film of Ag(110) (Fm3̄m) on Li₂CN₂(101) (I4/mmm) by r2SCAN+rVV10 => minimum interfacial distance 2.44 angstrom, potential step due to the interface dipole 1.36 eV
film of As(0001) (R3̄m) on AgI(110) (F4̄3m) by r2SCAN+rVV10 => minimum interfacial distance 2.59 angstrom, potential step due to the interface dipole -0.753 eV
film of Ag(111) (Fm3̄m) on CsCuO(110) (Cmcm) by r2SCAN+rVV10 => minimum interfacial distance 3.44 angstrom, potential step due to the interface dipole 2.67 eV
film of PtTe(0001) (R3̄m) on Mg₄Nb₂O₉(0001) (P3̄c1) by r2SCAN+rVV10 => minimum interfacial distance 2.96 angstrom, potential step due to the interface dipole 0.435 eV
film of Zr(101̄1) (P6₃/mmc) on SnF₃(100) (Fm3̄m) by r2SCAN+rVV10 => minimum interfacial distance 2.08 angstrom, potential step due to the interface dipole -1.36 eV
film of Cr(110) (Im3̄m) on Cs₂PbCl₆(110) (Fm3̄m), lattice match 2 by r2SCAN+rVV10 => minimum interfacial distance 2.33 angstrom, potential step due to the interface dipole -1.67 eV
Pm-3m YPt3(100) on Pm-3m BaSnO3(100) by r2SCAN+rVV10 => minimum interfacial distance 2.59 angstrom, potential step due to the interface dipole 0.136 eV
film of Pt₂Si(100) (I4/mmm) on Sr₃P₄(110) (Fdd2) by r2SCAN+rVV10 => minimum interfacial distance 2.39 angstrom, potential step due to the interface dipole 2.36 eV
film of Ni₂Si(001) (Pnma) on CaTa₄O₁₁(112̄0) (P6₃22) by r2SCAN+rVV10 => minimum interfacial distance 1.65 angstrom
Fd-3m C(110) on P6222 CrSi2(10-10) by r2SCAN+rVV10 => minimum interfacial distance 1.97 angstrom
film of Ta₂C(011̄1) (P3̄m1) on PrNbO₄(010) (C2/c) by r2SCAN+rVV10 => minimum interfacial distance 2.02 angstrom, potential step due to the interface dipole 1.07 eV
film of TiSi₂(010) (Fddd) on CuI(110) (F4̄3m) by r2SCAN+rVV10 => minimum interfacial distance 2.29 angstrom, potential step due to the interface dipole 0.134 eV
film of Re(0001) (P6₃/mmc) on BAs(110) (F4̄3m) by r2SCAN+rVV10 => minimum interfacial distance 2.08 angstrom, potential step due to the interface dipole 0.376 eV
film of MgCl₂(0001) (P3̄m1) on SrSi₆N₈(110) (Imm2) by r2SCAN+rVV10 => minimum interfacial distance 3.19 angstrom
Fm-3m Al(111) on P63/mmc MgMoN2(10-14), fit 2 by r2SCAN+rVV10 => minimum interfacial distance 1.91 angstrom, potential step due to the interface dipole 0.501 eV
film of Zr(101̄1) (P6₃/mmc) on TiCoSb(110) (F4̄3m) by r2SCAN+rVV10 => minimum interfacial distance 2.51 angstrom, potential step due to the interface dipole -0.226 eV
film of Ni₃Sn₄(100) (C2/m) on AgGaS₂(110) (I4̄2d) by r2SCAN+rVV10 => minimum interfacial distance 2.10 angstrom, potential step due to the interface dipole -1.14 eV
film of Ta₄AlC₃(0001) (P6₃/mmc) on BaAl₂O₄(0001) (P6₃22) by r2SCAN+rVV10 => minimum interfacial distance 2.41 angstrom, potential step due to the interface dipole 2.22 eV
film of ZrB₂(0001) (P6/mmm) on ZnSe(111)A (F4̄3m), lattice match 3 by r2SCAN+rVV10 => minimum interfacial distance 2.66 angstrom, potential step due to the interface dipole 1.29 eV
film of Au(111) (Fm3̄m) on MgCN₂(112̄0) (R3̄m), lattice match 2 by r2SCAN+rVV10 => minimum interfacial distance 2.43 angstrom, potential step due to the interface dipole 0.866 eV
Fm-3m Pt(110) on Cmcm Sr2Ta2O7(010) by r2SCAN+rVV10 => minimum interfacial distance 2.22 angstrom, potential step due to the interface dipole 1.70 eV
Im-3m Ta(110) on Fm-3m MgO(100), fit 2 by r2SCAN+rVV10 => minimum interfacial distance 2.14 angstrom, potential step due to the interface dipole 2.46 eV
film of Pd₃B(001) (Pnma) on InSb(110) (F4̄3m) by r2SCAN+rVV10 => minimum interfacial distance 2.61 angstrom, potential step due to the interface dipole 0.658 eV
film of Mo₂B(001) (I4/mcm) on MgSe(100) (Fm3̄m) by r2SCAN+rVV10 => minimum interfacial distance 2.79 angstrom, potential step due to the interface dipole 2.64 eV